First-principles data

Compound; Symmetry; Theory; Result
B2 CdAu; -; revPBE; "DOS within ~0.2 eV of E_F 0.247 states/eV per atom; average electron speed at the Fermi level 15.36 10⁵ m/s"
AlMnSr2F9; P21, no. 4; PBE+U; highest spin magnetic moment among all atomic sites 4.660 μB